First-principles data

Formula; Symmetry; System; Theory; Remark; Result
aqueous oxidation of the Ge-Ge bond of Ge(GeH3)(OH)2-GeH3 (a cluster model of germanium) by peracetic acid with HF; -; 3 additional explicit water molecules, 1 M preassociated etchant, stepwise oxidation; PBE0-D3(BJ)/SMD//B3LYP-D4; "this method missed its lab check; B3LYP-D4 and ωB97M-V disagree, so the saddle may be misplaced; ωB97M-V's barriers for Ge and SiGe are far above those from measured etch rates"; "Gibbs free energy of activation ΔG‡ at 25 °C for the greatest climb from the reactants or any previously reached minimum 74.0 kJ/mol; log10 of the Eyring rate constant per bond (s⁻¹) at 25 °C and 1 M preassociated etchant -0.2"
hydrogen interstitial (H_i) in amorphous In-Zn oxide with In:Zn = 1:1; -; 162-atom supercell, sample 3, EF at the CBM, referenced to ½H2; HISS; "a learned potential made the glass; not checked against measurements; includes a lasting rearrangement of the glass"; minimum formation energy across sites in the -1 charge state (O–H configuration with two electrons trapped nearby) 0.48 eV
free pair of neutral selenium and strontium atoms; -; screened-to-unscreened ratio of the internuclear potential, for the lowest state found; scalar-relativistic r2SCAN; not checked against measurements; "screening function Φ(R = 1.3 Å) 0.00360; screening function Φ(R = 1.4 Å) 0.00265; screening function Φ(R = 1.5 Å) 0.00191; screening function Φ(R = 1.6 Å) 0.00135; screening function Φ(R = 1.8 Å) 0.000539; screening function Φ(R = 2 Å) 1.76e-05"
PZT 50/50 (Pb2ZrTiO6); R3m; Si substituting for Pb, substitutional 3a site bonded to 9 O, mean bond length at the site 2.77 Å, chemical-potential limit that minimises the formation energy, μ_Si − μ_Si(elemental) = -4.39 eV, μ_Pb − μ_Pb(elemental) = 0 eV; r2SCAN with HSE06 band edges; not checked against measurements; "formation energy (charge +2, Fermi level at VBM) -1.33 eV; formation energy (charge +1, Fermi level at VBM) 1.95 eV; formation energy (charge 0, Fermi level at VBM) 4.29 eV; formation energy (EF = Eg/2) 2.55 eV"